Computed values

Crystal  Symmetry  Theory  Energy offset between the first and second valence bands [eV]
AlOF  Pnma  r2SCAN  0.00